- NbTaLi2O6 (11-20) surface [R-3], 10.3 Å film: PBEsol γ_surf 1.11 J m-2
- TiZrO4 (1 0 0) surface [C2/m], 5.1 Å film: PBEsol (remark: doubtful: it includes the strain energy of another functional's geometry) γ_surf 1.22 J m-2
- AgAu4 (10-11) surface [R-3m], 7.4 Å film: MACE-MPA-0 (machine-learned potential) γ_surf 0.80 J m-2
- TiZrN2 (1 1 0) surface [P4/mmm], 4.5 Å film: PET-MAD-S 1.6 (machine-learned potential) γ_surf 1.52 J m-2
- NiLaSi (1 0 0) surface [I41md], 4.2 Å film: PET-OMat-S (machine-learned potential) γ_surf 1.12 J m-2
- ZnGeN2 (11-20) surface [P3m1], 9.5 Å film: PBE (remark: doubtful: it includes the strain energy of another functional's geometry) γ_surf 1.03 J m-2
- CdPbSSe (11-20) surface [R3m], 8.1 Å film: PBEsol γ_surf 0.36 J m-2
- Ir2TaZrSi2 (1 0 0) surface [Pmn21], 5.8 Å film: PBEsol γ_surf 2.91 J m-2
- SiC (10-10) surface [P63/mmc], 7.5 Å film: non-SCC DFTB (tight binding) γ_surf 1.46 J m-2; vs lab value: SiC (hexagonal, P63mc): mean surface energy = 3 J/m²
- CuCaP (11-20) surface [P63/mmc], 8.0 Å film: LDA (remark: doubtful: it includes the strain energy of another functional's geometry) γ_surf 1.30 J m-2
- wurtzite HgSe [P63mc], (11-20) surface, 8.9 Å film: SCAN (remark: doubtful: it includes the strain energy of another functional's geometry) γ_surf 0.12 J m-2
- AlNaSi (1 0 0) surface [P4/nmm], 16.4 Å film: r²SCAN (remark: doubtful: it includes the strain energy of another functional's geometry) γ_surf 0.67 J m-2
- Zr2HfCN2 (0 1 0) surface [Imm2], 6.9 Å film: PBE (remark: doubtful: it includes the strain energy of another functional's geometry) γ_surf 1.53 J m-2
- Al5Ni (1 0 0) surface [C2/m], 20.0 Å film: PET-OMat-S (machine-learned potential) γ_surf 0.67 J m-2
- ReSTe [F-43m], (001) surface, 5.0 Å film: PBEsol γ_surf 0.67 J m-2
- RuRhAgAl [F-43m], (110) surface, 4.4 Å film: PBE γ_surf 1.45 J m-2